Computed values

When VTaS5 [Pm, no. 6] is calculated with DFT (LDA), the atomic volume is 19.4 A^3/atom.
We ran DFT (LDA) on B20 NiSi (remark: doubtful: it includes the strain energy of another functional's geometry) and found that its ΔEf is -0.40 eV atom⁻¹. As measured, NiSi (Pnma) has a formation enthalpy of -20.6 kcal/mol, or -0.447 eV/atom (298 K).
We ran rev-vdW-DF2 on B6N5P [Cm] and found that its a-axis length is 13.14 Å, its lattice constant b is 2.575 Å, its lattice parameter c is 8.395 Å, its crystal density is 2.119 g/cm^3, its average distance from each atom to its closest neighbor is 1.483 Å and its angle between the a and c axes of the conventional cell is 113.8 deg.
When SnCuO2 [P4/nmm, no. 129] is calculated with DFT-PBEsol, the density of states within about 0.2 eV of the Fermi energy is 0.336 states/eV per atom.
We ran rSCAN on TiZrSr2O6 [Pmm2, no. 25] (remark: doubtful: it includes the strain energy of another functional's geometry) and found that its ΔEf is -3.54 eV atom⁻¹.
When IrLi [P-6m2, no. 187] is calculated with DFT-PBEsol (remark: doubtful), the mean Fermi speed is 5.000 10⁵ m/s.
When YGa3In2N6 [P3m1, no. 156] (-1.5% equibiaxial strain in (0001)) is calculated with DFT-PBEsol, the a-axis length is 3.343 Å, the lattice parameter c is 16.75 Å, the crystal density is 6.270 g/cm^3, the average distance from each atom to its closest neighbor is 1.994 Å, the minimum first-shell distance around Y is 2.139 Å and the largest Y–ligand distance in the first coordination shell is 2.286 Å.
We ran PBE+D3(BJ) on SnSSe [P2_1/m, no. 11] (under biaxial strain of +1.6% in the (100) plane, other dimensions fixed) and found that its calculated direct gap Eg,dir is 0.945 eV.
When CrMo3Hf9As [P6_3/mmc, no. 194] is calculated with DFT-PBE, the a-axis length is 8.629 Å and the lattice parameter c is 8.616 Å.
We ran PBE+U on Ir2Ni2Mn2O9 [P-3c1, no. 165] and found that its ΔEf is -1.38 eV atom⁻¹.
When ZnCdSeTe [R3m, no. 160] is calculated with mBJ, the calculated direct gap Eg,dir is 1.841 eV.
When GeSi3C4 [P3m1, no. 156] is calculated with DFT-PBEsol, the atomic volume is 10.7 A^3/atom.
We ran DFT-PBE on MoTi4N5 [C2/m, no. 12] (-2% equibiaxial strain in (001)) and found that its density of states within about 0.2 eV of the Fermi energy is 0.366 states/eV per atom.
We ran PBE+U on EuMg16Li12 [I-43m, no. 217] and found that its maximum atom-resolved spin moment is 6.810 μB.
When AlGaIr4Be2 [R-3m, no. 166] (-0.8% equibiaxial strain in (0001)) is calculated with DFT-PBEsol, the calculated energy gap is 0.00 eV.
We ran PBE+D3(BJ) on Mo3WS8 [P-6m2, no. 187] and found that its ΔEf is -0.99 eV atom⁻¹.